First-principles data

1. Rb2CeCuF8 (space group P-1): r2SCAN+U volume 16 Å³ per atom
2. Ti3NbPt12 intermetallic (space group No. 123): DFT (r2SCAN) reflectance (450 nm) 65 %, reflectance (550 nm) 59 %, reflectance (633 nm) 61 %, reflectance (650 nm) 60 %
3. lithium lanthanum germanide (Li8La7Ge10) (space group No. 65): DFT (r2SCAN) absorption of a small sphere in water (400 to 700 nm) 12 μm²/μm³, absorption of a small sphere in water (700 to 1350 nm) 5.3 μm²/μm³
4. barium platinum phosphide (BaPtP) (space group No. 187): DFT (r2SCAN) plasma frequency 4.66 eV, rms Fermi velocity 6.77 ×10⁵ m/s, resistivity times mean free path 17.2 ×10⁻¹⁶ Ω m², lowest plasma frequency 1.13 eV, highest plasma frequency 5.65 eV, resistivity times mean free path along best axis 12.1 ×10⁻¹⁶ Ω m²
5. strontium gallium sulfide (SrGa4S7) (space group No. 31): hybrid DFT (HSE06) computed least direct gap 3.78 eV, computed band gap with spin-orbit coupling 3.76 eV
6. lanthanum nickel palladium silicide (La3Ni2Pd2Si4) (space group No. 71): DFT (r2SCAN) (remark: metallic, and in good metals electrons carry most of the heat) bulk over shear modulus 2.43, longitudinal sound speed 5.02 km/s, transverse sound speed 2.59 km/s, mean sound speed 2.90 km/s, Debye temperature 321 K, minimum lattice thermal conductivity 0.78 W/(m K)
7. AgIn3Bi2 intermetallic (space group No. 63): r2SCAN+rVV10 width of hyperbolic range 0.00 eV, mean interband ε2 from 800 to 2500 nm 67
8. barium yttrium gallium sulfide (Ba2YGaS5) (space group No. 36): r2SCAN+rVV10 gap slope with pressure -24.4 meV/GPa, computed gap slope with log volume 1.13 eV, computed least direct gap slope with log volume 1.13 eV, hydrostatic bulk modulus 46.3 GPa
9. C14H11NO2 (space group No. 2): r2SCAN+rVV10 hole mass (at 7° from the normal to the ab plane) 3.1 m_e, hole mass (at 5° from [1−10]) 17 m_e, hole mass (at 8° from [110]) 39 m_e
10. ScMgZn17 intermetallic (space group No. 160): DFT (r2SCAN) mean Bader charge (Sc) 1.52 e, mean Bader charge (Mg) 1.59 e, mean Bader charge (Zn) -0.18 e
11. rutile FeF2 (space group P42/mnm): r2SCAN+U energy above hull 0.0 meV/atom, density 4.24 g/cm³ [observed: density = 4.28 g/cm³ (rutile)]
12. neodymium nickel silicide (NdNi2Si2) (space group No. 139): DFT (r2SCAN) absorption of a small sphere in water (400 to 700 nm) 20 μm²/μm³, absorption of a small sphere in water (700 to 1350 nm) 8.5 μm²/μm³
13. Pd5Pt2Cu (space group I4/mmm): DFT (r2SCAN) width of hyperbolic range 0.00 eV, mean interband ε2 from 800 to 2500 nm 58
14. C18H19N (space group No. 5): r2SCAN+rVV10 shifted to the HSE06 gap onset of direct absorption at 1 per μm 4.18 eV, computed onset above band gap 0.05 eV, onset of direct absorption at 10 per μm 4.18 eV, direct absorption at 589 nm 0.00 per μm, efficiency of an ideal solar cell 0.5 μm thick by direct absorption 0.0 %
15. nickel manganese nitride (NiMnN2) (space group No. 122): DFT (r2SCAN) volume 10 Å³ per atom
16. HfTiCoIn intermetallic (space group No. 99): DFT (r2SCAN) states at Fermi level with spin-orbit coupling 0.48 per eV per atom
17. Sc2NiPt3Si4 (space group P-4m2): DFT (r2SCAN) mean Bader basin volume (Sc) 11.1 Å³, mean Bader basin volume (Ni) 12.8 Å³, mean Bader basin volume (Pt) 24.8 Å³, mean Bader basin volume (Si) 11.7 Å³
18. barium monofluoride (space group No. 166): DFT (r2SCAN) nearest neighbours (Ba–F) 2.63 Å
19. barium zinc hafnium oxide (BaZn2Hf2O7) (space group No. 139): DFT (r2SCAN) mean Bader basin volume (Ba) 22.3 Å³, mean Bader basin volume (Zn) 9.0 Å³, mean Bader basin volume (Hf) 9.7 Å³, mean Bader basin volume (O) 13.3 Å³
20. TiTaSn intermetallic (space group No. 139): DFT (r2SCAN) quadrupole coupling size (Ta) 1249 MHz, highest NQR line (Ta) 264 MHz, field gradient Vzz (Sn) -4.84 ×10²¹ V/m², field gradient's asymmetry (Sn) 0.00
21. promethium uranium sulfide (Pm6US12) (space group No. 148): hybrid DFT (HSE06) (remark: 4f levels left out) computed band gap 2.0 eV
22. NiMn2O4 (space group Fdd2): r2SCAN+U hole mass (along b) 1.6 m_e, hole mass (along a) 3.2 m_e, hole mass (along c) 15 m_e
23. Y7NBr12 (space group No. 148): r2SCAN+rVV10 computed band gap 0.0 eV
24. Pb2VO(AsO4)2 (space group No. 14): r2SCAN+U effective density of valence states at 300 K 9.2e+19 per cm³, distance to the next valence band of its spin 0.00 eV, distance to the valence top of the other spin 0.78 eV